r2SCAN+SOC predicts that a 2D form of monoclinic Zr₄Se₃Te₅ (space group Pm) (1-layer-thick film) has a WF of 4.95 eV.

PBEsol gives a neutral Co-on-Al antisite (site 1 of 3) in NbCo4Al5 (space group P4/mmm) (40-atom cell) an electronic density of states near the Fermi level (within about 0.4 eV) of 0.601 states/eV per atom, a spin polarization around the Fermi energy of -11.01 %, a total spin magnetic moment of the cell of 3.577 μ_B and a highest spin moment of any atom of 1.666 μ_B.

r2SCAN predicts that a neutral vacancy on the molybdenum sublattice (site 1 of 2) in tetragonal Ta₃Mo₂Cr₃N₄ (space group P4mm) (supercell of 48 atoms) (remark: doubtful) has an electronic density of states near the Fermi level (within about 0.4 eV) of 0.379 states/eV per atom, a spin polarization around the Fermi energy of -2.10 %, a total spin magnetic moment of the cell of 10.8 μ_B and a highest spin moment of any atom of 2.393 μ_B.

r2SCAN+rVV10 gives rhombohedral MoRuCoAl₉ (space group R3) (remark: doubtful: the run may have ended in a false, metastable or unconverged electronic or spin state) an electronic density of states near the Fermi level (within about 0.4 eV) of 0.314 states/eV per atom and a spin polarization around the Fermi energy of -39.89 %.

HSE06 gives a (311)-oriented L12 Ni₃In surface (5.6 Å thick film) (remark: doubtful: it includes the strain energy of another functional's geometry) a surface formation energy of 1.36 J/m².

vdW-DF3-opt1 predicts that a (001)-oriented slab of Zr₄NbC₄ (slab thickness of about 9 Å, indexed in the ordered cell, C atoms nearest the surface replaced with Ge) has an electronic density of states near the Fermi level (within about 0.2 eV) of 0.663 states/eV per atom.

HSE06 predicts that a (101)-oriented tetragonal NaAlPo₂ surface (space group I4/mcm) (8.0 Å thick film) has an electron affinity χ of 3.30 eV.

HSE06 gives orthorhombic CdZnSSe (space group Pmn2₁) a volume of 24.3 Å3/atom.

PBEsol predicts that rhombohedral NiAu₃As₈ (space group R3̄) has a heat of formation of -0.09 eV atom⁻¹.

r2SCAN gives a (001)-oriented monoclinic Ba₂Ca₃Ag₂ surface (space group C2/m) (8.8 Å thick film) a mean distance to the closest neighbouring atom of 3.214 Å, a slab thickness d between the centres of the outermost atoms of 7.751 Å and a minimum distance between any two atoms of 3.077 Å.

PBEsol gives a neutral Ge vacancy in Pd4Ga3Ge (space group R3) (32-atom cell) an electronic density of states near the Fermi level (within about 0.4 eV) of 0.300 states/eV per atom.

r2SCAN+SOC gives a neutral vacancy on the palladium sublattice in monoclinic Ba₄PtPdBr₂ (space group P2/m) (supercell of 32 atoms) an electronic density of states near the Fermi level (within about 0.4 eV) of 0.556 states/eV per atom.